Computed values

Within PET-MAD-S 1.6 (machine-learned potential), rhombohedral YScGa2N4 in R3m (remark: without LO-TO splitting) is found to have a highest phonon wavenumber at q = 0 (without LO–TO splitting) of 675 cm^-1. cubic FePt in Pm-3m was studied in r²SCAN (remark: not the ground state), where its electronic density of states near the Fermi level (within about 0.2 eV) equals 1.118 states/eV per atom, its average Fermi velocity equals 3.758 10⁵ m/s, its spin polarisation near the Fermi level equals -72.43 % and its largest local spin magnetic moment μ_spin equals 3.254 μB. As measured, FePt (CuAuI type, P4/mmm) has an ordered moment of 2.8 μB (for Fe, 300 K, ordered, moment parallel to c, neutron diffraction). Within LDA, cubic AlGe2TaO6 in Fm-3m (at 2 GPa) is found to have a calculated lowest direct bandgap of 1.988 eV. Within PBE, monoclinic B2NAs in Cm is found to have a cell volume per atom of 10.9 A^3/atom. Within PET-MAD-S 1.6 (machine-learned potential), MoReS2Te2 in Imm2 (+1% biaxial strain in the (010) plane) is found to have a cell volume per atom of 22.1 A^3/atom. Within PBEsol, orthorhombic ordered W0.5Mo0.5O3 in Pmm2 (+2% biaxial strain in the (010) plane, other dimensions held) is found to have a calculated lowest direct bandgap of 0.663 eV. Within PET-OMat-S (machine-learned potential), cubic Sr2NdIn in Fm-3m is found to have a C11 of 13.43 GPa, a C12 of 25.28 GPa and a C44 of 18.83 GPa. Cu3Au-type Pt3Sn (at 5 GPa) was studied in MS2, where its electronic density of states near the Fermi level (within about 0.2 eV) equals 0.301 states/eV per atom and its average Fermi velocity equals 3.252 10⁵ m/s. Within PBEsol, trigonal Mg2ZnO3 in P-3m1 (-3% uniaxial strain along [0001], other dimensions held) is found to have a calculated band gap of 3.30 eV. Within HSE06, HfSnO4 in Cmmm is found to have a calculated lowest direct bandgap of 3.850 eV. Within PBE, 4H-SiC in P6_3mc (+2.4% biaxial strain in the (0001) plane) is found to have a lattice parameter a of 3.168 Å, a c lattice constant of 10.09 Å, a volumetric mass density of 3.038 g/cm3, an average nearest-neighbor distance of 1.906 Å, a minimum distance from Si to its nearest neighbors of 1.903 Å and a maximum first-shell Si–neighbour separation r_max of 1.931 Å. When unstrained SiC (4H, P63mc) is measured, a = 3.08 Å (may contain about 1 at% Al, X-ray diffraction) and the density is 3.22 g/cm³ (298 K, from lattice parameters). Within rev-vdW-DF2, orthorhombic SnGeSSe in Pmc2_1 (+1% biaxial strain in the (001) plane) is found to have a lattice parameter a of 3.953 Å, a unit-cell edge length b of 4.539 Å, a c lattice constant of 10.93 Å, a volumetric mass density of 5.120 g/cm3, an average nearest-neighbor distance of 2.577 Å and a minimum distance from Ge to its nearest neighbors of 2.518 Å. MnPdPtNi in Pmmm (on the lattice of MnCoPtNi) was studied in PBEsol, where its electronic density of states near the Fermi level (within about 0.2 eV) equals 0.936 states/eV per atom, its average Fermi velocity equals 3.032 10⁵ m/s, its spin polarisation near the Fermi level equals 14.05 % and its largest local spin magnetic moment μ_spin equals 3.368 μB. hexagonal VN in P6_3/mmc (-1% biaxial strain in the (0001) plane) was studied in PBEsol, where its electronic density of states near the Fermi level (within about 0.2 eV) equals 0.413 states/eV per atom, its average Fermi velocity equals 2.876 10⁵ m/s, its strain-induced change in total energy equals 3.689 meV/atom and its average in-plane stress (tensile positive) equals -7.205 GPa. Co2Pt5IrSi8 in Cm was studied in PBEsol, where its calculated band gap equals 0.00 eV. rhombohedral perovskite CsGeCl3 (+1.5% biaxial strain in the (0001) plane, other dimensions held) was studied in WC, where its calculated lowest direct bandgap equals 1.345 eV.